Relaxed structures from a DFT study of these cases:
- a Si dangling bond (backed by two Si and one O) with added H near the interface of Al-doped HfO2/SiO2 on Si(001)
- a Si dangling bond (backed by two Si and one O) near the interface of Al-doped HfO2/SiO2 on Si(001)

They can include metastable forms and reference structures, such as a clean host or a free molecule. Learned potentials proposed many of the starting structures, and made any amorphous part.

A periodic cell (Al4H5Hf30O130Si122, charge -1), relaxed in r2SCAN:
291
Lattice="10.8885 0 0 0 10.8885 0 1.0586 -0.7859 38.2747" pbc="T T T"
O 2.988 2.784 0.109
Si 9.399 9.192 0.29
Si 1.957 1.55 0.4
Si 9.963 4.241 0.457
Si 1.222 6.497 0.521
Si 7.26 6.918 0.546
Si 6.463 0.764 0.561
Si 4.1 3.845 0.647
Si 4.819 9.93 0.63
Si 0.232 2.607 1.67
Si 0.108 8.131 1.733
Si 8.32 10.771 1.696
Si 5.647 2.583 1.838
Si 2.875 5.422 1.832
Si 8.416 5.354 1.827
Si 5.694 8.119 1.819
Si 2.996 10.841 1.773
Si 9.727 1.262 3.031
Si 1.551 3.969 3.147
Si 7.029 3.981 3.134
Si 4.281 6.772 3.142
Si 1.556 9.468 3.056
Si 4.268 1.292 3.238
Si 9.721 6.756 3.188
Si 7.066 9.419 3.209
Si 0.2 -0.069 4.438
Si 5.66 -0.092 4.526
Si 8.403 2.627 4.471
Si 0.21 5.368 4.492
Si 5.651 5.368 4.475
Si 2.907 8.125 4.483
Si 2.896 2.64 4.554
Si 8.393 8.077 4.577
Si 1.575 6.729 5.849
Si 1.519 1.269 5.886
Si 7.011 1.297 5.851
Si 4.292 4.019 5.851
Si 9.722 4.031 5.854
Si 6.993 6.713 5.888
Si 4.278 9.454 5.883
Si 9.764 9.47 5.863
Si 2.913 -0.072 7.236
Si 8.343 -0.092 7.174
Si 0.212 2.704 7.202
Si 5.655 2.662 7.207
Si 2.955 5.386 7.202
Si 8.355 5.355 7.242
Si 0.209 8.085 7.207
Si 5.63 8.076 7.237
H 10.979 0.107 7.447
Si 9.903 1.104 8.417
Si 4.306 1.289 8.579
Si 1.596 4.034 8.561
Si 7.027 3.965 8.605
Si 4.292 6.708 8.604
Si 9.744 6.729 8.588
Si 1.535 9.451 8.571
Si 7.007 9.464 8.566
Si 8.429 2.525 9.834
Si 2.93 2.648 9.935
Si 5.661 5.341 9.939
Si 11.132 5.37 9.938
Si 2.911 8.077 9.912
Si 8.371 8.114 9.937
Si 5.679 -0.063 9.95
Si 11.089 -0.135 9.997
Si 9.743 3.935 11.178
Si 4.289 9.435 11.242
Si 1.571 1.249 11.28
Si 7.06 1.291 11.328
Si 4.303 3.991 11.32
Si 1.589 6.738 11.334
Si 7 6.746 11.278
Si 9.699 9.451 11.377
Si 8.445 5.353 12.496
Si 2.97 -0.088 12.607
Si 11.056 2.584 12.591
Si 5.678 2.634 12.688
Si 2.975 5.379 12.688
Si 5.594 8.097 12.651
Si 11.088 8.091 12.694
Si 8.34 -0.087 12.781
Si 1.556 3.955 13.88
Si 7.074 4.095 13.91
Si 4.305 1.249 14.028
Si 9.71 6.69 13.976
Si 1.606 9.462 13.996
Si 9.742 1.284 14.121
Si 4.312 6.721 14.133
Si 6.912 9.426 14.1
Si 2.74 2.48 15.242
Si 10.902 5.08 15.197
Si 6.256 5.869 15.212
Si 7.905 7.602 15.164
Si 0.598 0.211 15.332
Si 8.599 3.002 15.288
Si 3.053 8.269 15.418
Si 5.263 10.51 15.453
O 1.646 1.378 15.799
O 9.775 4.04 15.77
O 4.16 9.375 15.906
H 3.348 3.15 16.421
O 0.834 5.57 16.517
H 8.252 7.911 16.573
O 7.821 2.633 16.689
O 6.194 5.382 16.791
O 2.319 7.709 16.791
O 11.16 10.38 16.779
O 5.683 0.289 16.885
Si 1.222 6.759 17.515
O 9.749 1.39 17.87
O 10.751 7.555 17.891
Si 8.335 2.115 18.123
Si 10.541 0.027 18.155
O 4.089 5.098 18.245
Si 5.63 5.573 18.27
Si 6.008 0.136 18.458
O 9.551 9.765 18.709
O 7.252 1.124 18.752
O 5.711 7.091 18.801
O 6.483 9.519 18.774
O 1.781 6.103 18.893
O 8.273 7.561 18.995
Si 9.76 8.183 18.988
O 8.575 3.261 19.244
O 6.401 4.656 19.346
O 0.72 0.334 19.357
Si 3.004 5.19 19.424
Si 6.795 8.097 19.442
O 4.819 0.566 19.476
O 2.543 3.663 19.814
Si 7.607 4.094 20.226
O 10.425 8.021 20.456
O 8.552 5.29 20.825
O 3.646 5.865 20.757
Si 11.187 0.687 20.879
O 9.561 0.941 20.928
O 6.725 8.141 21.059
O 6.875 0.148 21.323
O 0.985 2.077 21.347
Si 2.293 3.041 21.281
Hf 4.913 0.689 21.444
O 6.934 3.238 21.452
Si 8.344 0.442 21.839
O 3.528 2.196 21.921
O 0.656 10.345 21.876
O 1.903 7.857 22.207
O 3.89 10.136 22.198
O 2.017 4.322 22.255
Si 9.092 5.688 22.283
Hf 10.861 8.526 22.262
Hf 2.998 6.295 22.545
Al 7.591 8.494 22.481
O 8.853 9.847 22.507
O 10.642 5.499 22.638
O 8.916 7.3 22.678
O 8.176 1.354 23.195
O 8.154 4.796 23.295
O 5.455 1.438 23.387
Hf 6.841 2.953 23.426
O 4.208 7.551 23.511
Al 0.843 4.443 23.643
Hf 2.9 9.3 23.634
O 6.939 8.953 24.061
O 5.087 3.776 24.344
O 1.957 5.716 24.337
O 0.787 8.748 24.258
Hf 3.784 2.054 24.436
O 1.949 3.054 24.531
O 2.616 0.302 24.581
O 10.362 3.77 24.642
Hf 8.465 -0.283 24.664
O 10.269 0.532 24.657
Hf 8.747 5.087 25.268
O 6.921 6.164 25.285
Hf 5.573 7.895 25.253
Hf 11.186 2.042 25.415
O 7.516 3.407 25.386
O 3.97 9.247 25.417
O 10.196 6.324 25.777
O 7.534 0.841 25.863
O 4.336 6.32 25.936
O 9.226 9.302 26.021
Hf 5.685 4.705 26.143
Hf 10.978 8.203 26.052
Hf 2.507 5.335 26.212
O 4.302 1.433 26.305
Hf 2.968 -0.196 26.668
O 1.544 1.439 26.855
O 3.86 3.977 26.872
O 1.497 6.869 27.042
O 6.33 8.511 27.035
O 1.415 9.369 27.128
Hf 8.048 2.235 27.189
O 10.052 2.248 27.16
O 0.972 4.321 27.168
O 8.661 4.655 27.348
O 6.243 3.226 27.578
O 6.12 5.849 27.896
O 9.922 7.677 27.871
Hf 10.383 5.679 28.013
Hf 8.636 9.266 28.029
O 3.833 9.07 28.209
O 7.915 0.365 28.333
Hf 4.383 2.421 28.281
O 3.126 0.748 28.538
Hf 0.929 2.625 28.483
Hf 5.592 7.669 28.728
Hf 2.028 8.023 28.691
O 3.577 6.597 28.99
O 10.166 9.986 29.049
O 2.727 3.337 29.17
Hf 7.075 4.703 29.202
O 7.951 2.825 29.424
O 7.594 8.258 29.369
O 5.413 0.942 29.474
O 10.791 4.099 29.476
O 11.629 6.605 29.61
O 5.189 3.888 29.812
O 8.887 5.771 29.773
Hf 3.885 -0.537 29.901
Hf 7.384 1.076 30.086
O 1.866 9.511 30.123
Hf 3.565 5.011 30.21
O 11.684 1.522 30.266
O 6.424 6.311 30.448
O 5.028 8.681 30.473
Hf 10.918 -0.404 30.737
Al 8.054 7.097 30.758
O 8.896 0.204 31.132
Hf 10.905 5.364 31.052
O 1.942 4.852 31.448
O 3.799 -0.046 31.789
O 6.537 0.318 31.829
O 4.011 6.156 31.789
Al 1.19 2.216 31.886
O 9.444 6.631 32.043
O 7.457 8.262 32.013
O 10.077 9.179 32.215
O 10.846 3.479 32.344
Hf 5.402 7.636 32.268
O 0.908 7.077 32.516
O 11.437 0.678 32.615
O 2.725 2.49 32.632
Si 5.122 0.028 32.676
Hf 7.954 10.04 32.753
Si 10.359 7.719 32.898
O 7.246 3.463 33.124
Hf 2.533 6.037 33.247
O 6.246 6.07 33.208
O 5.636 9.493 33.25
O 3.497 8.016 33.347
O 5.091 1.415 33.478
O 4.651 3.95 33.515
O 9.133 1.436 33.586
Si 3.909 2.508 33.712
Si 6.159 4.572 33.744
Si 10.663 0.955 34.023
Si 10.922 3.738 34.017
Si 8.263 2.74 34.196
O 1.03 4.944 34.194
O 9.387 3.874 34.545
O 10.082 7.998 34.487
O 11.386 2.275 34.63
O 3.459 -0.421 34.653
O 7.592 -0.449 34.669
Si 3.183 8.877 34.706
O 10.643 -0.336 34.967
O 3.459 5.878 34.987
O 1.599 8.644 34.958
O 3.479 2.131 35.241
O 6.587 4.588 35.284
O 7.463 2.067 35.413
Si 10.993 9.018 35.433
Si 7.056 0.54 35.845
Si 3.853 0.654 35.85
O 4.016 8.234 35.926
O 5.446 0.482 36.131
Si 3.891 6.655 36.323
Si 6.36 4.96 36.822
O 5.305 6.173 36.923
O 10.841 8.905 37.019
O 2.88 0.251 37.091
O 7.834 0.238 37.225
H 10.373 2.903 37.509
O 5.817 3.641 37.549
O 7.749 5.424 37.462
O 2.789 6.516 37.473
H 5.617 8.836 37.482
O 1.245 4.571 38.229
O 9.376 7.232 38.235

A periodic cell (Al4H5Hf30O130Si122, charge -1), relaxed in r2SCAN:
291
Lattice="10.8885 0 0 0 10.8885 0 1.0586 -0.7859 38.2747" pbc="T T T"
O 3.013 2.784 0.112
Si 9.409 9.2 0.288
Si 1.978 1.558 0.413
Si 9.976 4.254 0.48
Si 1.238 6.5 0.533
Si 6.479 0.769 0.562
Si 7.278 6.927 0.557
Si 4.838 9.938 0.646
Si 4.113 3.857 0.652
Si 0.254 2.616 1.676
Si 0.127 8.158 1.714
Si 8.329 10.772 1.704
Si 3.025 -0.028 1.787
Si 5.684 2.601 1.813
Si 2.882 5.421 1.846
Si 8.442 5.382 1.848
Si 5.712 8.124 1.83
Si 9.745 1.265 3.027
Si 1.584 9.472 3.044
Si 7.051 3.991 3.126
Si 4.296 6.771 3.148
Si 4.334 1.306 3.234
Si 1.559 3.97 3.168
Si 9.744 6.811 3.186
Si 7.081 9.425 3.22
Si 0.218 -0.083 4.418
Si 8.41 2.625 4.449
Si 5.688 -0.087 4.523
Si 2.945 2.662 4.528
Si 0.223 5.392 4.472
Si 5.672 5.365 4.467
Si 2.918 8.132 4.474
Si 8.394 8.083 4.579
Si 1.608 1.241 5.801
Si 9.709 4.066 5.79
Si 1.586 6.738 5.839
Si 7.043 1.3 5.851
Si 4.315 4.024 5.854
Si 7.004 6.71 5.891
Si 4.288 9.456 5.874
Si 9.783 9.463 5.854
Si 0.544 2.983 6.846
Si 2.919 -0.092 7.231
Si 8.367 -0.103 7.174
Si 5.666 2.647 7.192
Si 8.36 5.345 7.234
Si 2.988 5.419 7.185
Si 0.218 8.081 7.196
Si 5.647 8.09 7.22
H 10.488 2.064 7.977
Si 4.299 1.289 8.571
Si 6.999 3.982 8.587
Si 1.665 4.081 8.557
Si 4.306 6.738 8.595
Si 9.74 6.726 8.579
Si 1.549 9.422 8.576
Si 7.018 9.455 8.559
Si 9.553 1.089 8.777
Si 5.666 -0.073 9.928
Si 2.923 2.65 9.924
Si 5.648 5.349 9.939
Si 11.137 5.358 9.912
Si 2.909 8.077 9.926
Si 8.362 8.094 9.927
Si 11.076 -0.177 9.992
Si 8.289 2.611 9.988
Si 9.763 3.957 11.207
Si 4.281 9.441 11.244
Si 1.554 1.251 11.251
Si 4.289 3.988 11.318
Si 1.576 6.725 11.33
Si 6.991 6.742 11.28
Si 6.983 1.258 11.387
Si 9.687 9.414 11.377
Si 8.43 5.362 12.508
Si 2.948 -0.088 12.595
Si 11.052 2.568 12.593
Si 5.582 8.093 12.648
Si 5.633 2.637 12.722
Si 2.963 5.371 12.683
Si 11.078 8.073 12.704
Si 8.333 -0.108 12.78
Si 1.548 3.95 13.88
Si 7.062 4.092 13.916
Si 4.265 1.239 14.046
Si 9.699 6.682 13.995
Si 1.596 9.458 13.993
Si 9.723 1.27 14.118
Si 4.301 6.713 14.129
Si 6.898 9.418 14.101
Si 10.891 5.066 15.202
Si 6.246 5.866 15.214
Si 7.892 7.598 15.172
Si 0.577 0.2 15.332
Si 2.712 2.474 15.258
Si 8.586 2.99 15.288
Si 3.042 8.26 15.412
Si 5.247 10.501 15.456
O 1.604 1.382 15.804
O 9.773 4.014 15.768
O 4.154 9.357 15.909
H 3.318 3.14 16.439
O 0.824 5.553 16.522
H 8.236 7.919 16.578
O 7.807 2.624 16.687
O 6.183 5.379 16.791
O 2.302 7.697 16.779
O 11.142 10.364 16.776
O 5.669 0.28 16.885
Si 1.211 6.749 17.514
O 9.733 1.376 17.862
O 10.74 7.544 17.889
Si 8.324 2.107 18.122
Si 10.53 0.017 18.155
O 4.083 5.092 18.247
Si 5.624 5.567 18.274
Si 5.997 0.127 18.46
O 9.545 9.755 18.715
O 7.238 1.12 18.751
O 5.705 7.085 18.805
O 6.479 9.511 18.771
O 1.777 6.1 18.892
O 8.267 7.552 18.998
Si 9.755 8.172 18.992
O 8.57 3.253 19.241
O 6.4 4.65 19.344
O 0.712 0.334 19.351
Si 2.998 5.186 19.426
Si 6.79 8.092 19.445
O 4.808 0.553 19.478
O 2.535 3.661 19.813
Si 7.606 4.087 20.226
O 10.424 8.006 20.456
O 8.553 5.282 20.824
O 3.641 5.862 20.757
Si 11.182 0.684 20.875
O 9.555 0.938 20.925
O 6.722 8.139 21.061
O 6.872 0.144 21.323
O 0.982 2.072 21.344
Si 2.29 3.036 21.281
Hf 4.909 0.684 21.447
O 6.932 3.233 21.452
Si 8.341 0.437 21.84
O 3.527 2.192 21.915
O 0.651 10.34 21.868
O 1.901 7.853 22.208
O 3.887 10.131 22.201
O 2.016 4.317 22.256
Si 9.091 5.683 22.283
Hf 10.86 8.522 22.262
Hf 2.996 6.292 22.547
Al 7.59 8.49 22.483
O 8.852 9.843 22.506
O 10.642 5.493 22.638
O 8.914 7.294 22.677
O 8.174 1.349 23.195
O 8.154 4.791 23.296
O 5.452 1.435 23.389
Hf 6.841 2.95 23.429
O 4.206 7.548 23.511
Al 0.843 4.438 23.645
Hf 2.899 9.297 23.64
O 6.94 8.95 24.063
O 5.089 3.774 24.345
O 1.956 5.713 24.337
O 0.786 8.747 24.257
Hf 3.785 2.052 24.445
O 1.949 3.051 24.533
O 2.619 0.299 24.585
O 10.363 3.767 24.645
Hf 8.467 -0.286 24.667
O 10.27 0.531 24.658
Hf 8.749 5.085 25.271
O 6.924 6.161 25.285
Hf 5.575 7.892 25.256
Hf 11.187 2.04 25.419
O 7.517 3.405 25.387
O 3.971 9.243 25.419
O 10.197 6.323 25.779
O 7.538 0.84 25.866
O 4.338 6.316 25.935
O 9.23 9.301 26.025
Hf 5.688 4.703 26.145
Hf 10.981 8.201 26.054
Hf 2.509 5.333 26.213
O 4.307 1.429 26.309
Hf 2.971 -0.198 26.675
O 1.547 1.438 26.858
O 3.862 3.972 26.869
O 1.503 6.869 27.042
O 6.328 8.509 27.036
O 1.418 9.368 27.129
Hf 8.051 2.235 27.192
O 10.055 2.246 27.163
O 0.973 4.32 27.17
O 8.664 4.653 27.349
O 6.245 3.226 27.58
O 6.121 5.849 27.897
O 9.931 7.678 27.875
Hf 10.386 5.678 28.018
Hf 8.647 9.27 28.035
O 3.835 9.073 28.211
O 7.919 0.366 28.335
Hf 4.387 2.421 28.286
O 3.129 0.75 28.543
Hf 0.935 2.625 28.488
Hf 5.596 7.67 28.731
Hf 2.031 8.023 28.694
O 3.581 6.6 28.994
O 10.176 9.991 29.051
O 2.732 3.341 29.171
Hf 7.079 4.704 29.204
O 7.955 2.826 29.424
O 7.599 8.259 29.37
O 5.417 0.943 29.476
O 10.795 4.099 29.479
O 11.635 6.604 29.612
O 5.193 3.888 29.815
O 8.891 5.771 29.772
Hf 3.889 -0.536 29.907
Hf 7.388 1.078 30.09
O 1.871 9.512 30.126
Hf 3.571 5.014 30.216
O 11.694 1.527 30.271
O 6.428 6.312 30.448
O 5.032 8.682 30.475
Hf 10.925 -0.399 30.742
Al 8.059 7.097 30.759
O 8.903 0.207 31.132
Hf 10.913 5.364 31.056
O 1.949 4.852 31.451
O 3.805 -0.042 31.793
O 6.543 0.32 31.831
O 4.016 6.159 31.794
Al 1.201 2.221 31.892
O 9.449 6.633 32.043
O 7.462 8.263 32.013
O 10.084 9.18 32.214
O 10.854 3.484 32.348
Hf 5.407 7.64 32.275
O 0.913 7.076 32.518
O 11.444 0.683 32.616
O 2.734 2.496 32.643
Si 5.128 0.032 32.681
Hf 7.96 10.041 32.754
Si 10.365 7.721 32.898
O 7.254 3.466 33.128
O 6.251 6.074 33.211
Hf 2.541 6.04 33.255
O 5.643 9.496 33.253
O 3.503 8.022 33.351
O 5.1 1.419 33.481
O 4.661 3.955 33.529
O 9.14 1.443 33.586
Si 3.918 2.512 33.724
Si 6.17 4.577 33.752
Si 10.668 0.961 34.025
Si 10.93 3.742 34.023
Si 8.269 2.745 34.202
O 1.039 4.947 34.2
O 9.395 3.878 34.549
O 10.085 8.001 34.486
O 11.394 2.278 34.632
O 3.464 -0.414 34.66
O 7.603 -0.448 34.667
Si 3.187 8.883 34.711
O 10.646 -0.332 34.964
O 3.47 5.888 34.991
O 1.601 8.649 34.956
O 3.492 2.132 35.251
O 6.613 4.594 35.289
O 7.473 2.066 35.419
Si 10.996 9.024 35.432
Si 7.07 0.536 35.849
Si 3.865 0.655 35.861
O 4.017 8.244 35.932
O 5.46 0.478 36.133
Si 3.91 6.664 36.327
Si 6.377 4.973 36.826
O 5.336 6.199 36.907
O 10.844 8.919 37.017
O 2.896 0.253 37.105
O 7.856 0.225 37.221
H 10.374 2.912 37.541
O 5.807 3.664 37.547
O 7.764 5.422 37.479
O 2.82 6.507 37.484
H 5.629 8.826 37.502
O 1.257 4.579 38.24
O 9.392 7.236 38.23

A periodic cell (Al4H5Hf30O130Si122, charge -1), relaxed in r2SCAN:
291
Lattice="10.8885 0 0 0 10.8885 0 1.0586 -0.7859 38.2747" pbc="T T T"
O 3.001 2.799 0.103
Si 9.411 9.205 0.279
Si 1.976 1.562 0.396
Si 9.978 4.256 0.457
Si 1.239 6.511 0.514
Si 7.274 6.932 0.54
Si 6.481 0.774 0.551
Si 4.118 3.856 0.635
Si 4.839 9.939 0.627
Si 0.249 2.617 1.665
Si 0.123 8.152 1.717
Si 8.337 10.784 1.687
Si 3.018 -0.034 1.769
Si 5.672 2.598 1.821
Si 2.898 5.439 1.819
Si 8.434 5.375 1.826
Si 5.713 8.131 1.82
Si 9.741 1.275 3.025
Si 1.577 9.476 3.044
Si 1.568 3.991 3.133
Si 7.046 3.995 3.123
Si 4.298 6.783 3.138
Si 4.303 1.304 3.229
Si 9.734 6.793 3.179
Si 7.082 9.442 3.209
Si 0.22 -0.059 4.428
Si 5.686 -0.076 4.54
Si 8.42 2.64 4.459
Si 2.945 2.677 4.524
Si 0.229 5.405 4.468
Si 5.672 5.38 4.468
Si 2.922 8.139 4.474
Si 8.395 8.097 4.584
Si 1.591 1.283 5.821
Si 9.745 4.061 5.805
Si 1.594 6.745 5.844
Si 7.058 1.306 5.857
Si 4.32 4.035 5.857
Si 7 6.721 5.891
Si 4.289 9.454 5.878
Si 9.783 9.482 5.858
Si 0.307 2.761 7.094
Si 2.928 -0.064 7.226
Si 8.35 -0.119 7.183
Si 5.668 2.657 7.211
Si 2.961 5.393 7.207
Si 8.384 5.363 7.226
Si 0.224 8.088 7.213
Si 5.615 8.063 7.247
H 10.279 1.904 7.921
Si 4.3 1.296 8.587
Si 1.618 4.04 8.563
Si 7.01 4.018 8.585
Si 4.274 6.708 8.615
Si 9.744 6.733 8.594
Si 1.581 9.434 8.576
Si 7.011 9.45 8.562
Si 9.13 0.667 9.204
Si 5.682 -0.059 9.936
Si 2.933 2.653 9.939
Si 11.138 5.374 9.927
Si 2.913 8.078 9.94
Si 8.374 8.114 9.936
Si 11.116 -0.176 9.995
Si 8.287 2.653 9.989
Si 5.649 5.356 9.954
Si 9.764 3.97 11.22
Si 4.29 9.453 11.248
Si 1.568 1.249 11.265
Si 4.3 3.987 11.339
Si 7.006 6.75 11.285
Si 6.998 1.282 11.381
Si 1.577 6.734 11.355
Si 9.713 9.429 11.371
Si 8.435 5.362 12.527
Si 2.95 -0.086 12.613
Si 11.049 2.563 12.6
Si 5.62 2.63 12.745
Si 2.968 5.374 12.691
Si 5.593 8.101 12.652
Si 11.075 8.059 12.729
Si 8.342 -0.1 12.756
Si 1.545 3.951 13.883
Si 7.056 4.093 13.923
Si 9.698 6.677 14.023
Si 1.598 9.456 14.004
Si 4.253 1.24 14.07
Si 9.713 1.264 14.12
Si 4.303 6.72 14.13
Si 6.911 9.437 14.1
Si 10.887 5.058 15.216
Si 6.248 5.873 15.216
Si 7.888 7.611 15.178
Si 0.57 0.201 15.333
Si 2.697 2.473 15.274
Si 8.584 2.988 15.29
Si 3.046 8.264 15.419
Si 5.252 10.5 15.459
O 1.58 1.391 15.824
O 9.779 3.996 15.786
O 4.171 9.347 15.921
H 3.3 3.144 16.454
O 0.828 5.542 16.535
H 8.219 7.93 16.588
O 7.801 2.619 16.689
O 6.189 5.384 16.794
O 2.306 7.693 16.785
O 11.132 10.356 16.775
O 5.677 0.28 16.89
Si 1.215 6.744 17.517
O 9.729 1.371 17.868
O 10.742 7.539 17.892
Si 8.322 2.107 18.122
Si 10.528 0.013 18.153
O 4.087 5.093 18.247
Si 5.626 5.572 18.273
Si 6.001 0.129 18.462
O 9.548 9.751 18.726
O 7.236 1.127 18.763
O 5.703 7.09 18.806
O 6.486 9.515 18.781
O 1.78 6.099 18.9
O 8.267 7.548 19.003
Si 9.756 8.167 18.992
O 8.572 3.257 19.238
O 0.715 0.333 19.347
O 6.4 4.657 19.349
Si 3.003 5.185 19.426
Si 6.791 8.092 19.447
O 4.808 0.552 19.48
O 2.547 3.657 19.816
Si 7.609 4.09 20.223
O 10.426 7.998 20.458
O 8.559 5.283 20.823
O 3.648 5.859 20.759
Si 11.185 0.683 20.87
O 9.559 0.94 20.924
O 6.72 8.136 21.064
O 6.874 0.143 21.326
O 0.986 2.07 21.343
Si 2.293 3.036 21.283
Hf 4.913 0.685 21.444
O 6.935 3.235 21.451
Si 8.344 0.439 21.836
O 3.527 2.193 21.929
O 0.654 10.339 21.864
O 1.905 7.853 22.207
O 3.89 10.133 22.2
O 2.015 4.32 22.253
Si 9.093 5.686 22.281
Hf 10.862 8.521 22.258
Hf 3 6.291 22.544
Al 7.591 8.492 22.48
O 8.855 9.845 22.504
O 10.643 5.498 22.643
O 8.915 7.296 22.679
O 8.179 1.353 23.192
O 8.155 4.794 23.294
O 5.458 1.436 23.387
Hf 6.844 2.951 23.423
O 4.209 7.549 23.511
Al 0.844 4.44 23.644
Hf 2.901 9.296 23.635
O 6.942 8.955 24.061
O 5.088 3.776 24.342
O 1.96 5.71 24.339
O 0.789 8.748 24.256
Hf 3.784 2.053 24.428
O 1.946 3.047 24.523
O 2.617 0.3 24.581
O 10.363 3.768 24.644
Hf 8.465 -0.283 24.661
O 10.271 0.528 24.654
Hf 8.75 5.088 25.265
O 6.924 6.165 25.282
Hf 5.577 7.896 25.25
Hf 11.188 2.038 25.41
O 7.517 3.41 25.385
O 3.973 9.247 25.416
O 10.198 6.326 25.779
O 7.538 0.844 25.86
O 4.34 6.322 25.936
Hf 10.98 8.207 26.049
O 9.227 9.302 26.019
Hf 5.688 4.705 26.138
Hf 2.512 5.342 26.214
O 4.303 1.436 26.301
Hf 2.972 -0.194 26.664
O 1.546 1.442 26.853
O 3.863 3.98 26.871
O 1.5 6.875 27.039
O 6.333 8.514 27.032
O 1.417 9.373 27.125
Hf 8.052 2.239 27.184
O 10.056 2.25 27.157
O 0.976 4.326 27.168
O 8.664 4.657 27.346
O 6.245 3.229 27.576
O 6.123 5.852 27.893
O 9.927 7.682 27.872
Hf 10.384 5.683 28.01
Hf 8.641 9.271 28.026
O 3.835 9.073 28.206
O 7.918 0.369 28.329
Hf 4.385 2.423 28.276
O 3.13 0.751 28.535
Hf 0.932 2.63 28.478
Hf 5.596 7.672 28.723
Hf 2.031 8.028 28.688
O 3.579 6.601 28.986
O 10.171 9.993 29.045
O 2.73 3.34 29.168
Hf 7.078 4.706 29.199
O 7.955 2.829 29.42
O 7.597 8.262 29.366
O 5.417 0.946 29.471
O 10.793 4.102 29.474
O 11.634 6.608 29.608
O 5.193 3.892 29.81
O 8.891 5.774 29.77
Hf 3.889 -0.533 29.898
Hf 7.388 1.081 30.082
O 1.869 9.516 30.121
Hf 3.569 5.014 30.206
O 11.69 1.528 30.263
O 6.428 6.316 30.445
O 5.033 8.685 30.468
Hf 10.924 -0.396 30.732
Al 8.058 7.101 30.753
Hf 10.909 5.368 31.046
O 8.902 0.211 31.128
O 1.946 4.857 31.445
O 3.805 -0.04 31.786
O 6.543 0.322 31.824
O 4.016 6.159 31.786
Al 1.201 2.223 31.881
O 9.449 6.637 32.039
O 7.463 8.267 32.008
O 10.082 9.186 32.211
O 10.854 3.485 32.342
Hf 5.407 7.641 32.262
O 0.914 7.084 32.512
O 11.448 0.685 32.61
O 2.734 2.498 32.63
Si 5.129 0.032 32.672
Hf 7.962 10.044 32.745
Si 10.365 7.726 32.892
O 7.258 3.469 33.116
Hf 2.538 6.043 33.241
O 6.255 6.076 33.2
O 5.641 9.497 33.246
O 3.503 8.023 33.339
O 5.099 1.418 33.475
O 4.664 3.955 33.515
O 9.143 1.443 33.582
Si 3.919 2.513 33.709
Si 6.171 4.579 33.737
Si 10.673 0.963 34.018
Si 10.932 3.744 34.014
Si 8.272 2.747 34.19
O 1.038 4.951 34.193
O 9.396 3.88 34.542
O 10.091 8.004 34.483
O 3.465 -0.413 34.65
O 11.395 2.281 34.628
O 7.601 -0.444 34.662
Si 3.193 8.883 34.699
O 10.654 -0.329 34.96
O 3.47 5.885 34.98
O 1.609 8.648 34.955
O 3.49 2.137 35.238
O 6.607 4.6 35.276
O 7.47 2.074 35.406
Si 11.003 9.026 35.424
Si 7.067 0.545 35.837
Si 3.864 0.659 35.845
O 4.031 8.242 35.916
O 5.457 0.485 36.127
Si 3.905 6.663 36.313
Si 6.375 4.97 36.813
O 5.318 6.181 36.915
O 10.852 8.919 37.011
O 2.895 0.258 37.09
O 7.849 0.243 37.214
H 10.383 2.919 37.513
O 5.833 3.649 37.536
O 7.761 5.436 37.459
O 2.803 6.528 37.465
H 5.636 8.84 37.48
O 1.264 4.581 38.228
O 9.387 7.247 38.226
